a collision-limit estimate on r2SCAN-D4//PBE0-D3(BJ) run on the gas-phase reaction CoCp(CO)(PH3) → CoCp(CO) + PH3 (remark: not checked against measurements) finished: upper bound on log10(k∞/s⁻¹) at 200 °C = 4.7, upper bound on log10(k∞/s⁻¹) at 300 °C = 7.2, upper bound on log10(k∞/s⁻¹) at 400 °C = 8.8
a collision-limit estimate on r2SCAN-D4//PBE0-D3(BJ) run on gas-phase reaction BMe2(hfac) → BMe2 + hfac, hfac: hexafluoroacetylacetonato (remark: not checked against measurements) finished: upper bound on log10(k∞/s⁻¹) at 200 °C = -36.4, upper bound on log10(k∞/s⁻¹) at 300 °C = -26.3, upper bound on log10(k∞/s⁻¹) at 400 °C = -19.2
a collision-limit estimate on r2SCAN-D4//PBE0-D3(BJ) run on gas-phase reaction Cr(triaz)3 → Cr(triaz)2 + triaz, triaz: 1,3-diisopropyltriazenido (remark: not checked against measurements) finished: upper bound on log10(k∞/s⁻¹) at 200 °C = -9.5, upper bound on log10(k∞/s⁻¹) at 300 °C = -3.9, upper bound on log10(k∞/s⁻¹) at 400 °C = 0.0
a collision-limit estimate on ωB97M(2)//PBE0-D3(BJ) run on the gas-phase reaction MgCp(NEt2) → MgCp + NEt2 (remark: not checked against measurements) finished: upper bound on log10(k∞/s⁻¹) at 200 °C = -13.4, upper bound on log10(k∞/s⁻¹) at 300 °C = -7.8, upper bound on log10(k∞/s⁻¹) at 400 °C = -3.9
a collision-limit estimate on CCSD(T)//PBE0-D3(BJ) run on gas-phase reaction WCl4(NH2)2 → WCl3(NH2)2 + Cl (remark: not checked against measurements) finished: upper bound on log10(k∞/s⁻¹) at 200 °C = -5.7, upper bound on log10(k∞/s⁻¹) at 300 °C = -1.6, upper bound on log10(k∞/s⁻¹) at 400 °C = 1.2
a collision-limit estimate on r2SCAN-D4//PBE0-D3(BJ) run on gas-phase reaction Zr(CH2SiMe3)Cl3 → ZrCl3 + CH2SiMe3 (remark: not checked against measurements) finished: upper bound on log10(k∞/s⁻¹) at 200 °C = -12.5, upper bound on log10(k∞/s⁻¹) at 300 °C = -6.9, upper bound on log10(k∞/s⁻¹) at 400 °C = -2.9
a collision-limit estimate on ωB97M(2)//PBE0-D3(BJ) run on gas-phase reaction [AlMe2(OMe)]2 → 2 AlMe2(OMe) (remark: not checked against measurements) finished: upper bound on log10(k∞/s⁻¹) at 200 °C = -6.3, upper bound on log10(k∞/s⁻¹) at 300 °C = -1.7, upper bound on log10(k∞/s⁻¹) at 400 °C = 1.5
a collision-limit estimate on ωB97M-V//PBE0-D3(BJ) run on gas-phase reaction InCl2(OH) → InCl2 + OH (remark: not checked against measurements) finished: upper bound on log10(k∞/s⁻¹) at 200 °C = -20.2, upper bound on log10(k∞/s⁻¹) at 300 °C = -13.6, upper bound on log10(k∞/s⁻¹) at 400 °C = -9.0
a collision-limit estimate on CCSD(T)//PBE0-D3(BJ) run on the gas-phase reaction [LiMe]2 → 2 LiMe (remark: not checked against measurements) finished: upper bound on log10(k∞/s⁻¹) at 200 °C = -3.9, upper bound on log10(k∞/s⁻¹) at 300 °C = -0.3, upper bound on log10(k∞/s⁻¹) at 400 °C = 2.2
a collision-limit estimate on ωB97M(2)//PBE0-D3(BJ) run on gas-phase reaction Li(Me-amd) → Li + Me-amd, Me-amd: N,N'-dimethylacetamidinato (remark: not checked against measurements) finished: upper bound on log10(k∞/s⁻¹) at 200 °C = -23.7, upper bound on log10(k∞/s⁻¹) at 300 °C = -16.6, upper bound on log10(k∞/s⁻¹) at 400 °C = -11.7
a collision-limit estimate on ωB97M-V//PBE0-D3(BJ) run on gas-phase reaction Pb(OtBu)4 → Pb(OtBu)3 + OtBu (remark: not checked against measurements) finished: upper bound on log10(k∞/s⁻¹) at 200 °C = -2.4, upper bound on log10(k∞/s⁻¹) at 300 °C = 1.7, upper bound on log10(k∞/s⁻¹) at 400 °C = 4.6
a collision-limit estimate on ωB97M-V//PBE0-D3(BJ) run on the gas-phase reaction Cr(C6H6)(CO)3 → Cr(C6H6)(CO)2 + CO (remark: not checked against measurements; unsure, as CCSD(T) disagrees; a ground state's spin is unsure) finished: upper bound on log10(k∞/s⁻¹) at 200 °C = 0.2, upper bound on log10(k∞/s⁻¹) at 300 °C = 3.5, upper bound on log10(k∞/s⁻¹) at 400 °C = 5.8
a collision-limit estimate on PBE0-D3(BJ) run on the gas-phase reaction Rh(hfac)(C2H4)2 → Rh(hfac)(C2H4) + C2H4, hfac: hexafluoroacetylacetonato (remark: not checked against measurements) finished: upper bound on log10(k∞/s⁻¹) at 200 °C = -0.5, upper bound on log10(k∞/s⁻¹) at 300 °C = 2.9, upper bound on log10(k∞/s⁻¹) at 400 °C = 5.3
a collision-limit estimate on CCSD(T)//PBE0-D3(BJ) run on gas-phase reaction InPhCl2 → InCl2 + Ph (remark: not checked against measurements) finished: upper bound on log10(k∞/s⁻¹) at 200 °C = -14.3, upper bound on log10(k∞/s⁻¹) at 300 °C = -8.4, upper bound on log10(k∞/s⁻¹) at 400 °C = -4.2
a collision-limit estimate on ωB97M(2)//PBE0-D3(BJ) run on gas-phase reaction Ag(hfac)(OH2) → Ag(hfac) + H2O, hfac: hexafluoroacetylacetonato (remark: not checked against measurements) finished: upper bound on log10(k∞/s⁻¹) at 200 °C = 10.0, upper bound on log10(k∞/s⁻¹) at 300 °C = 11.1, upper bound on log10(k∞/s⁻¹) at 400 °C = 11.9
a collision-limit estimate on ωB97M-V//PBE0-D3(BJ) run on gas-phase reaction AsH2(CF3) → AsH2 + CF3 (remark: not checked against measurements) finished: upper bound on log10(k∞/s⁻¹) at 200 °C = -11.3, upper bound on log10(k∞/s⁻¹) at 300 °C = -6.2, upper bound on log10(k∞/s⁻¹) at 400 °C = -2.6